Within HSE06, RbCa2Cl5 (Immm, #71) (remark: without LO-TO splitting) is found to have a maximum zone-center phonon frequency (no LO-TO splitting) of 245 cm-1.

Within PBEsol, Ca6SnO8 (Fm-3m, #225) (external pressure of 1.5 GPa) (remark: without LO-TO splitting) is found to have a maximum zone-center phonon frequency (no LO-TO splitting) of 526 cm-1.

ScAuCu (Cmcm, #63) was studied in PBEsol (remark: without LO-TO splitting), where its maximum zone-center phonon frequency (no LO-TO splitting) equals 247 cm-1.

Within PET-OMAD-S (machine-learned potential), TaV2SiC4 (P3m1, #156) (remark: without LO-TO splitting) is found to have a maximum zone-center phonon frequency (no LO-TO splitting) of 760 cm-1.

Within MACE-MPA-0 (machine-learned potential), Ag2PbGeCl6 (R3) (remark: without LO-TO splitting) is found to have a maximum zone-center phonon frequency (no LO-TO splitting) of 247 cm-1.

YPdIn (P-62m, #189) was studied in HSE06 (remark: without LO-TO splitting), where its maximum zone-center phonon frequency (no LO-TO splitting) equals 175 cm-1.

Ba2V3O9 (P21) (+2.25% uniaxial strain along [001], other dimensions held) was studied in PET-OMat-S (machine-learned potential) (remark: without LO-TO splitting), where its maximum zone-center phonon frequency (no LO-TO splitting) equals 883 cm-1.

HgZn3S3Te (R3m) (+1.6% uniaxial strain along [1-100], other dimensions held) was studied in r2SCAN (remark: without LO-TO splitting), where its maximum zone-center phonon frequency (no LO-TO splitting) equals 322 cm-1.

Within r2SCAN, LaPt4Al3 (R-3m, #166) ((11-20) plane strained biaxially by +0.75%) (remark: without LO-TO splitting) is found to have a maximum zone-center phonon frequency (no LO-TO splitting) of 340 cm-1.

LiAg2SbS4 (I-4, #82) (under uniaxial strain of +1% in the [110] direction, other dimensions fixed) was studied in PET-OMat-S (machine-learned potential) (remark: without LO-TO splitting), where its maximum zone-center phonon frequency (no LO-TO splitting) equals 333 cm-1.

WGe2 (tungsten digermanide) (I4/mmm, #139) ((001) plane strained biaxially by +2%) was studied in SevenNet-l3i5 (machine-learned potential) (remark: without LO-TO splitting), where its maximum zone-center phonon frequency (no LO-TO splitting) equals 257 cm-1.

Sn2TaNbO7 (Cm, #8) (+2% axial strain in the [001] direction) was studied in r2SCAN (remark: without LO-TO splitting), where its maximum zone-center phonon frequency (no LO-TO splitting) equals 838 cm-1.

Within HSE06, Cu3O (P-31m, #162) (external pressure of 6 GPa) (remark: without LO-TO splitting) is found to have a maximum zone-center phonon frequency (no LO-TO splitting) of 471 cm-1.

Within rVV10, WOBr3 (tungsten oxytribromide) (C2/m, #12) (under uniaxial strain of +2% in the [100] direction, other dimensions fixed) (remark: without LO-TO splitting) is found to have a maximum zone-center phonon frequency (no LO-TO splitting) of 540 cm-1.

Within PBEsol, ordered Mg0.5Zn0.5S0.75Se0.25 (P3m1, #156) (remark: without LO-TO splitting) is found to have a maximum zone-center phonon frequency (no LO-TO splitting) of 382 cm-1.

Within HSE06, ordered Na0.5Li0.5AuPbTe2 (P2, #3) (-2% axial strain in the [100] direction) (remark: without LO-TO splitting) is found to have a maximum zone-center phonon frequency (no LO-TO splitting) of 208 cm-1.